First-principles data

| Formula | Symmetry | Case | Functional | Remark | Ionization potential [eV] | experiment |
|---|---|---|---|---|---|---|
| potassium triniobate (100) | Cmcm | top layer KNb$_{3}$O$_{8}$, then KNb$_{3}$O$_{8}$, from the bulk band edges | HSE | - | 7.6 | - |
| HfS2 | P21/m | (001) surface, ending in S over Hf, from the bulk band edges | HSE | - | 7.2 | - |
| Ba$_{6}$Mg$_{7}$F$_{26}$ (011) | Immm | top layer 2 F (out of BaF$_{2}$), then 2 Mg, from the bulk band edges | HSE | - | 9.7 | - |
| chromium(II) oxide (111) | Cccm | top layer O, then 2 Cr, from the bulk band edges | r2SCAN+U | - | 4.7 | - |
| Fe2(SeO3)3 | P63/m | (10-11) surface, ending in O over Se, from the bulk band edges | HSE | - | 7.7 | - |
| C5H6O6U | #14 | (10-1) slab, outermost layer a half layer of O, subsurface H (out of HCO2), O (out of UH2C3O2), a half layer of H, UH2C3O (out of UH2C3O2), CO, CO2 (out of HCO2), H, a half layer of O and H, from the bulk band edges | HSE | - | 8.7 | - |
| La$_{2}$ZnSnO$_{6}$ (11-20) | R-3 | top layer 2 O, then O, from the bulk band edges | HSE | - | 6.8 | - |
| ZnTa2O6 | Imm2 | (110) surface, ending in half a plane of O over O and Ta, from the bulk band edges | HSE | - | 8.3 | - |
| beta-copper(I) iodide (0001) | P-3m1 | top layer I, then Cu, from the bulk band edges | HSE | - | 5.5 | CuI (F-43m): ionisation energy 5.2 eV |
| luzonite-type InGa$_{3}$As$_{4}$ (100) | - | top layer half a layer of Ga, then 2 As, from the bulk band edges | HSE | - | 5.0 | - |
| RbTbS2 | R-3m | (10-14) surface, ending in S over RbTb, from the bulk band edges | r2SCAN+rVV10 | 4f levels left out | 4.9 | - |
| Ca$_{10}$V$_{3}$O$_{12}$(PO$_{4}$)$_{3}$F$_{2}$ (10-11) | P-6 | top layer O, then half a layer of Ca, O, O and CaOP, from the bulk band edges | r²SCAN | - | 6.6 | - |
| Gd$_{2}$Mo$_{4}$O$_{15}$ (1-10) | P-1 | top layer O, then Gd and O, from the bulk band edges | HSE | - | 7.7 | - |
| C$_{11}$H$_{18}$CdO$_{10}$ (100) | P-1 | top layer O (out of H$_{2}$O), then H (out of CH$_{2}$), H (out of HO), CO$_{2}$ (out of CHO$_{2}$), H (out of CHO$_{2}$), O (out of HO), CH (out of CH$_{2}$), 2 H (out of H$_{2}$O) and 2 C, from the bulk band edges | r2SCAN+rVV10 | - | 6.1 | - |
| Ag$_{3}$NSeO$_{3}$ (10-11) | R3c | top layer half a layer of O, then AgNO, from the bulk band edges | HSE | - | 6.4 | - |
| CuInTeS (001) | I2$_{1}$2$_{1}$2$_{1}$ | top layer half a layer of Te, then In, from the bulk band edges | r2SCAN+rVV10 | - | 4.4 | - |